1. the gas-phase reaction AlH2Et → AlH + C2H6: CCSD(T)//PBE0-D3(BJ) (remark: not checked against measurements) one-step activation enthalpy at 298 K 244.7 kJ mol⁻¹
2. Si-terminated C49-TiSi2(021) slab (cell edges a < c < b) with adsorbed SiHI3: optB88-vdW//rev-vdW-DF2 (remark: the same calculation in rev-vdW-DF2 missed its lab check on binding energies) Gibbs adsorption energy within the harmonic approximation at 200 °C and 10 Pa 0.60 eV, Gibbs adsorption energy within the harmonic approximation at 300 °C and 10 Pa 0.86 eV, Gibbs adsorption energy within the harmonic approximation at 400 °C and 10 Pa 1.12 eV
3. hydroxylated monoclinic ZrO2(-111), with 4.5 bridging OH per nm², acetic acid adsorbed, 1.33 nm² cell, gas at 10 Pa: transition-state theory on optB88-vdW//r²SCAN+rVV10 (remark: not checked against measurements; includes a rearrangement of the surface) log10 of the equilibrium fractional coverage of the molecular (non-dissociated) precursor state at 250 °C, ignoring its reactions 0.0
4. zinc-blende GeSi (space group F-43m), Se on Ge's site, ordered model, charge +2, no free-carrier scattering, 1e20 defects/cm³: HSE06 (partly with r²SCAN force constants) + T-matrix and Boltzmann transport (remark: the same calculation in r2SCAN missed its lab check on dopants that give free carriers; from a small supercell, whose images affect the defect strongly; the real, disordered material conducts heat much less well) drop in κ_lat at T = 300 K 25 %, additional thermal resistivity at 300 K 2.5 m K/kW
5. GaP (space group F-43m, no. 216), Ge substituting for Ga at the (111) coherent twin boundary, polar rotation twin boundary, defect charge +1, with respect to the same defect in the bulk on the lower-energy side: PBEsol on rescaled r²SCAN geometries (VASP) (remark: not checked against measurements; uncertain by about 0.005 eV from the potential step across the fault) site energy E_site in hexagonal (ABA) stacking at a distance of 1.2 Å from the central plane of the fault in the anion-face direction 0.000 eV, site energy at 2.0 Å from the fault center toward the cation face (cubic stacking) -0.005 eV
6. gas-phase dissociative ionization e⁻ + CH2OMe → HCHO⁺ + CH3 + 2 e⁻, parent molecule: methoxymethyl radical: CCSD(T)//ωB97X-D3(BJ) (remark: not checked against measurements) thermochemical reaction threshold ΔE(0 K) 11.14 eV
7. adsorbate-free Ru (0001) facet, C atom (in C5H5Co; bonded to H, 2 C and Co; one of 5 alike) of the adsorbed product of the step Co(C5H5)(CO)* → Co(C5H5)* + CO* (earlier: CoCp(CO)2 dissociates at its bond to CO), surface coverage 0.99 nm⁻²: PBEsol ΔSCF on r²SCAN+rVV10 geometries (remark: not checked against measurements; not fully relaxed in its magnetic state; may be in another magnetic state; the product may have lower forms) core-level C 1s binding-energy shift (relative to C bonded to H, 2 C and Co in gaseous CoCp(CO)2, after adding the adsorbate-free surface's work function) -1.58 eV
8. HF adsorbed on TiN(111), with a full layer of F in the places of the next N, coverage 1.08 per nm², intact: r²SCAN+rVV10 (remark: not checked against measurements; an idealized termination) binding energy to the surface (negative if bound) -0.16 eV
9. Ru in place of one Ni atom in the top plane of the ferromagnetic Ni(100) surface: BEEF-vdW on rescaled rev-vdW-DF2 geometries (remark: the same calculation in rev-vdW-DF2 missed its lab check on pure metals) energy to replace one nickel atom with ruthenium, using solid ruthenium and ferromagnetic solid nickel as reservoirs 0.64 eV, energy of segregation from the corresponding site 5.2 Å deep to this site (negative if favorable) 0.20 eV
10. Si30C10O55H30 supercell representing OSG (SiCOH) with 1 terminal methyl per 3 Si, one CO2 molecule, single-cell bottleneck, center-to-nearest-atom distance 1.24 Å in the pristine glass, closest approach 2.37 Å between C and H: r²SCAN+rVV10 (remark: the glass is a bond-switching model; one of the path's saddles is unconfirmed, so the barrier may be too low) diffusion jump length λ 3.9 angstrom, maximum net displacement of a glass atom in the jump over the barrier 1.2 angstrom, activation energy for that single hop out of the shallower well (coarser computational settings) 0.12 eV, activation energy for that single hop out of the deeper well (coarser computational settings) 0.38 eV
11. twinned bicrystal of MnP-type NiSi with nitrogen in the interstices of its (101) twin boundary, number of solute atoms per unit GB area = 1.98 nm⁻²: LAK + Landauer transport (remark: the same calculation in r2SCAN missed its lab check on pure metals' clean boundaries; a lower structure may exist; may not be converged) excess specific resistance relative to the clean boundary 1.17 fΩ m², specific resistance 2.93 fΩ m², average reflection probability R 64.5 %, area-normalized Landauer conductance 0.2202 ×10¹⁵ S/m²
12. solid Ni(C12H28NP2Se)2 (C12H28NP2Se has SMILES CC(C)P(N=P([Se-])(C(C)C)C(C)C)C(C)C), molecular solid, space group: P21/c, formula units per primitive cell: 2: rev-vdW-DF2 (remark: this method missed its lab check on differences between like compounds; melting and decomposition are ignored; this method overstates metal-organics' vapor pressures, on average over tenfold; this functional's sublimation energies depend on the pseudopotentials) decimal logarithm of the saturated vapour pressure in Pa at 25 °C -15.0, decimal logarithm of the saturated vapour pressure in Pa at 275 °C 0.8, decimal logarithm of the saturated vapour pressure in Pa at 325 °C 2.3, decimal logarithm of the saturated vapour pressure in Pa at 375 °C 3.6, T_sub(P_vap = 1 Torr) 592 K
13. Y3Ni4B4C3 (space group I4/mmm, no. 139), r²SCAN geometry: PBEsol + Boltzmann transport with a constant mean free path (remark: the same calculation in r2SCAN missed its lab check) ordinary low-field Hall coefficient R_H for B ∥ a at 295 K (negative for electrons) -4.96 ×10⁻¹⁰ m³/C, low-field ordinary Hall coefficient R_H at 295 K for B ∥ c -6.73 ×10⁻¹⁰ m³/C, ordinary Hall coefficient R_0 in the weak-field limit at 295 K, averaged over directions (negative for electron-like carriers) -5.55 ×10⁻¹⁰ m³/C
14. Al (space group Fm-3m), cleavage through a sheet of Ti on Al sites in the (111) plane, 3.63 Ti per nm² or 1 per 4 primitive cells of the plane, neutral cell, cut between atomic planes 2.30 Å apart: r²SCAN+rVV10 on r²SCAN geometries (remark: the same calculation in r2SCAN missed its lab check) relaxed ΔW_sep per Ti atom (bulk-to-surface E_seg, negative if embrittling) 0.33 eV, relative change in relaxed work of separation with respect to the pure crystal 8.8 %
15. dissociation step *AlH(CH3) → *AlH + *CH3 on the (110) facet of NiAl terminated by both Al and Ni: optB88-vdW//rev-vdW-DF2 (remark: the same calculation in rev-vdW-DF2 missed its lab check) E_a from the adsorbed reactant 0.96 eV
16. near-interface V_S, amorphous SiO2 on 1L MoS2, 1.5 Å from interface 1 in monolayer MoS2: HSE06+D3(BJ) (remark: one site in one model; shallow levels aren't counted; includes a wider rearrangement of the stack; a broken-symmetry spin state) stable charge state with the Fermi level at the VBM of monolayer MoS2 0.00 e, lowest-energy charge state when the Fermi level is at the conduction band edge of the MoS2 monolayer -1 e
17. monoclinic HfO2 (space group P21/c), B on O's site, on the 4e site with 3 Hf + 1 O neighbours at a mean 2.19 Å: DD-RSH-CAM r_min(B–O), charge state q = 0 1.48 angstrom, B displacement from the ideal lattice site, charge state 0 1.19 angstrom, r_min(B–O), charge state q = -1 1.56 angstrom, B displacement from the ideal lattice site, charge state -1 1.19 angstrom, r_min(B–Hf), charge state q = -3 2.16 angstrom, B displacement from the ideal lattice site, charge state -3 0.95 angstrom
18. gaseous Mo(O2CH)3⁺, triplet, cation of: tris(formato)molybdenum: r²SCAN-D4//ωB97X-D3(BJ) (remark: the singlet is spin-contaminated, so the true gap is probably about twice this) ΔE_elec(singlet − triplet) 0.41 eV
19. amorphous InGaZnO4 surface bearing 6.9 OH groups per nm², reaction O-[C3H9Si]* + Hf(NMe2)4 → O-Hf(NMe2)3* + [C3H9Si]NMe2 (Hf(NMe2)4 = tetrakis(dimethylamido)hafnium) at a full inhibitor layer of (dimethylamino)trimethylsilane (bound by SiMe3(NMe2) + H* → SiC3H9* + C2H7N; 3.4 per nm²), less one molecule per cell,, 1.16 nm² supercell, gas pressure 10 Pa: transition-state theory on rev-vdW-DF2//r²SCAN+rVV10 (remark: not checked against measurements; one patch of a glass that a learned potential made; the slab has a lower form; with estimated vibrations) log k (base 10, k in s⁻¹) for the surface reaction from the adsorbed state at 250 °C -15.8
20. Si, point defect Zn_{Si}, M_tot = 1 μ_B at q = -1, M_tot = 0 μ_B at q = -2: DD-r²SCAN + one-dimensional multiphonon theory with HSE06 coupling (remark: the carrier changes its orbital on the way; this level is far from its measurements; from an extrapolated curve; other routes probably dominate; such values missed their lab check badly, and real capture can be far faster) hole capture cross-section σ_p at 300 K via direct multiphonon emission, defect charge q = -2 before capture 6.1e-19 cm²
21. GeO⁺ formation from gas-phase GeOF (e⁻ + GeOF → GeO⁺ + F + 2e⁻): r²SCAN-D4//ωB97X-D3(BJ) (remark: not checked against measurements) thermochemical reaction threshold ΔE(0 K) 13.73 eV
22. bare (110) face of molybdenum, reaction Ru(tmm)(CO)3 → C7H5O3Ru* + H* (by C-H scission; Ru(tmm)(CO)3 = tricarbonyl(trimethylenemethane)ruthenium) at a full inhibitor layer of (dimethylamino)trimethylsilane (bound by SiMe3(NMe2) → SiC5H14N* + ½ H2; 2.0 per nm²), 1.54 nm² supercell, gas pressure 10 Pa: transition-state theory on rev-vdW-DF2//r²SCAN+rVV10 (remark: not checked against measurements; from a constrained structure, not a true saddle; its electronic state is in doubt; the top may be a constrained point on the way into the layer; with estimated vibrations) log10 of the net rate per site in s⁻¹ at 150 °C, ignoring competing reactions -7.3, log10 of the net rate per site in s⁻¹ at 250 °C, ignoring competing reactions -6.2, log10 of the net rate per site in s⁻¹ at 350 °C, ignoring competing reactions -5.4
23. amorphous mixed oxide of indium, gallium and zinc in the atomic proportions 1:3:6, Ga atom (bonded to 4 O; 3.72 Å from the defect) at an O vacancy holding two H (charge 0; as two H on metals; the missing O was bonded to 1 In, 1 Ga and 1 Zn; nearest metals Ga at 2.2 Å, Zn at 2.2 Å, In at 2.3 Å, Zn at 3.3 Å and Zn at 3.5 Å): LAK on r²SCAN geometries (remark: such values missed their lab check; a learned potential made the glass) C_Q (e²qQ/h) of ⁷¹Ga -17.3 MHz
24. wurtzite GaN (space group P63mc), vacancy of Ga next to a vacancy of N, charge +2, spin 1, about Cs symmetry, nucleus: Ga with 4 N at 1.92 to 1.95 Å, 1.92 Å from the atom with the most spin, mean of 2 alike: r²SCAN on HSE06 geometries nuclear quadrupole coupling constant (NQCC) of gallium-69 -10.8 MHz, ∫(ρ↑ − ρ↓) dV over the atom's Voronoi cell -0.006 electrons